Crystal, Symmetry, Functional, Remark, Energy of mixing from CaP2N4 and CaAs2N4 in the Cc structure [meV/atom]
Ca2As3PN8, No. 1, r2SCAN+D4, doubtful: it includes the strain energy of another functional's geometry, 11.9
CaAsPN4, No. 9, optB88-vdW, doubtful: it includes the strain energy of another functional's geometry, 13.85